[r2SCAN+rVV10//rev-vdW-DF2] atomic Cl adsorbed on Rh(111) precovered with 6.0 Cl per nm², 1.01 nm² cell (remark: the same calculation in rev-vdW-DF2 missed its lab check on clean surfaces; the slab's lower magnetic state isn't used): surface binding energy of the adsorbate, Eb (negative if bound) = -3.13 eV, E_ads − E_ads(clean surface), positive if weaker = 0.68 eV
[HSE06] O vacancy with added F near the amorphous SiO2/amorphous InGaZnO4 interface (model 2), 6.6 Å into the a-InGaZnO4 from interface 1 (remark: one site in one model): net magnetic moment (spin only) in charge state +1 = 0.00 μ_B, shortest interatomic distance from the F atom to a bonded neighbour, Ga, charge state +1 = 1.972 Å, intrinsic atomic orbital charge, F atom, q = +1 = -0.47 e
[CCSD(T)//ωB97X-D3(BJ)] electron-impact fragmentation of IrCl(CO) gas into the anion IrCl⁻ and the cation CO⁺ (remark: not checked against measurements; a ground state's spin is unsure): thermochemical threshold at 0 K = 14.54 eV
[ωB97X-D3(BJ)] gas-phase reaction Hf(MeCp)2(CH3)2 + SiH3OH → Hf(OSiH3)(MeCp)2(CH3) + CH4, second reactant: a molecular model of a lone silanol, in its smallest model; surface modeled: silica: molar activation entropy from infinitely separated reactants along the singlet reaction path at 1 bar and 298 K = -191.2 J/(mol K), ZPE(TS) − ΣZPE(isolated reactants) for the singlet path = 4.7 kJ mol⁻¹
[r2SCAN] bare α-Al2O3(0001), recoil ejection of Al from the surface, T = 0 K, cell area A = 1.37 nm², outward recoil ⊥ surface, outermost Al bound to 3 substrate O atoms: mean length of its Al-O bonds to the surface (before the kick) = 1.69 Å, Bader partial charge on the recoil aluminum atom before it is kicked = 2.44 e, mean Bader charge on the bonded O neighbors before the kick = -1.64 e
[r2SCAN on r2SCAN+rVV10 geometries] clean (0001) surface of ruthenium, C atom (in C5O5W; bonded to O and W, and to Ru of the surface) of reacted W(CO)6 (split into C5O5W (on Ru) and CO (on Ru)), θ = 0.99 nm⁻² (remark: other products may be lower): ground-state partial charge on C from Bader analysis = 0.54 e, q_Bader(C) with the core hole (hole charge included) = -0.14 e, Bader electrons gained by the adsorbate upon core-hole creation (overestimates the charge transfer) = 1.04
[r2SCAN+rVV10] polar Pca2₁ phase of HfO2 with 12.5 cat.% Er and compensating vacancies on 3.12% of O sites, stress-free, Hf28Er4O62 SQS supercell, one configuration: tr(ε^S)/3 (static, relative) = 21.9, clamped static relative permittivity along a (long axis) = 19.0, constant-strain static dielectric constant, b-axis component = 22.0, εc at fixed strain (static, polar axis) = 24.7
[r2SCAN + spin-orbit coupling + Boltzmann transport] PtCd (space group P4/mmm) (remark: the same calculation in r2SCAN missed its lab check): ρa(673 K), phonon-limited = 11.7 micro-ohm cm, phonon-limited electrical resistivity along c at 673 K = 7.15 micro-ohm cm, ρph,avg at 673 K (average over directions) = 9.64 micro-ohm cm
[HSE06 on r2SCAN geometries] amorphous-phase InGaZnO4, O atom (bonded to 2 In and 2 Zn at 2.02 to 2.16 Å), quenched, defect-free, sample ID 4 (remark: such values missed their lab check; a learned potential made the glass; the sign means little, as η is near 1): ¹⁷O quadrupolar coupling constant C_Q = 1.87 MHz
[ωB97M-V//ωB97X-D3(BJ)] process RhHCl(g) + e⁻ → RhCl(g) + H⁺(g) + 2e⁻ (remark: not checked against measurements): thermochemical threshold at 0 K = 15.92 eV
[DD-PBE0] substitutional nitrogen impurity (N_O) in an amorphous oxide of In and Ga in the atomic ratio 3:1 (remark: a learned potential made the glass; not checked against measurements, and a related check on crystals missed; a single hole may be bound too weakly): standard deviation over sites of the effective correlation energy U = 0.54 eV
[r2SCAN] amorphous indium gallium zinc oxide with an atomic ratio of In:Ga:Zn = 2:3:1, O atom (bonded to 1 In and 2 Ga at 1.83 to 2.19 Å), quenched, defect-free, sample ID 1 (remark: such values missed their lab check; a learned potential made the glass): ¹⁷O quadrupolar coupling constant C_Q = 5.74 MHz, η (EFG) = 0.76
[PBEsol on r2SCAN geometries] NiSi2 (space group Fm-3m), slip by [100] on (001), between atomic planes 1.35 Å apart (remark: not checked against measurements): unstable stacking-fault energy, also relaxed sideways = 1440 mJ/m²
[scalar-relativistic Hartree-Fock] an isolated pair of neutral C and Rb atoms, lowest electronic state found, relative to the separate atoms (remark: not checked against measurements): potential energy of interaction with the atoms 0.9 Å apart = 75.84 eV, potential energy of interaction with the atoms 1 Å apart = 47.99 eV, potential energy of interaction with the atoms 1.1 Å apart = 30.87 eV, potential energy of interaction with the atoms 1.2 Å apart = 20.41 eV, potential energy of interaction with the atoms 1.3 Å apart = 14.00 eV, potential energy of interaction with the atoms 1.4 Å apart = 10.00 eV
[r2SCAN+rVV10] hydroxylated (101) face of α-cristobalite SiO2 with 4.9 OH nm⁻² present as single silanols, band of the bend of OH bonded to Si (mixed with the motion of the slab's own bonds; Si-O stretch of OH bonded to Si; 4 modes per cell) at the reacting site before the step O-H* + HfCp(NMe2)3 → O-Hf(C5H5)(NMe2)2* + HNMe2, cell covering 1.6 square nanometres (remark: such values missed their lab check in r2SCAN+rVV10): harmonic vibrational frequency of the band's lowest mode = 952 cm-1, ω_harm (highest mode of the band) = 984 cm-1, harmonic wavenumber for polarization perpendicular to the surface = 958 cm-1, IR frequency in the harmonic approximation, with the E-field along the surface = 972 cm-1
[HSE06 on r2SCAN geometries] amorphous-phase Ga2O3, O atom (bonded to 3 Ga; 3.04 Å from the defect) at interstitial H (charge -1; as a hydroxyl; nearest metals Ga at 2.6 Å, Ga at 2.6 Å, Ga at 2.8 Å, Ga at 2.9 Å and Ga at 3.1 Å) (remark: such values missed their lab check; a learned potential made the glass; metals trap two of the electrons, and in HSE06 such forms are almost never as stable as charge +1; includes a lasting rearrangement of the glass; the sign means little, as η is near 1): ¹⁷O quadrupolar coupling constant C_Q = 5.62 MHz